Within vdW-DF2, the monoclinic MnMgF<sub>4</sub>(0 0 1) surface (space group C2/c, No. 15) (5.5 Å slab) (remark: doubtful: it includes the strain energy of another functional's geometry) is found to have a surface energy of 0.68 J/m². Within MS1, the orthorhombic Ti<sub>3</sub>ZrN<sub>2</sub>(0 1 0) surface (space group Amm2, No. 38) (3.5 Å slab) (remark: doubtful: it includes the strain energy of another functional's geometry) is found to have a surface energy of 2.27 J/m². the rhombohedral SnPb<sub>3</sub>S<sub>3</sub>Se(11-20) surface (space group R3m, No. 160) (10.4 Å slab) was studied in DFT (PBEsol) (remark: doubtful: the cell's symmetry or starting geometry may have kept it from a lower structure), where its surface energy equals 0.44 J/m². Within PET-OMAD-S (machine-learned potential), the (100) surface of CsBeF3 (space group P212121) (4.8 Å film) is found to have a surface energy of 0.16 J/m². the monoclinic Sn<sub>2</sub>CaRb<sub>2</sub>Se<sub>4</sub>(0 1 0) surface (space group C2/m, No. 12) (6.2 Å slab) was studied in DFT (PBEsol) (remark: doubtful: the cell's symmetry or starting geometry may have kept it from a lower structure), where its surface energy equals 0.39 J/m². Within r2SCAN meta-GGA, the (0001) facet of rhombohedral La<sub>2</sub>Se<sub>3</sub> (lanthanum(III) selenide) (space group R-3c, No. 167) (13.0 Å slab) is found to have a surface energy of 0.30 J/m². The (11-20) facet of rhombohedral KLaS<sub>2</sub> (potassium lanthanum sulfide) (space group R-3m, No. 166) (8.5 Å slab) was studied in r2SCAN+D3(BJ)-ATM, where its surface energy equals 0.81 J/m². the hexagonal Zr<sub>4</sub>Mg<sub>3</sub>(0001) surface (space group P6<sub>3</sub>/m, No. 176) (7.5 Å slab) was studied in HSE03 (remark: doubtful: it includes the strain energy of another functional's geometry), where its surface energy equals 1.33 J/m².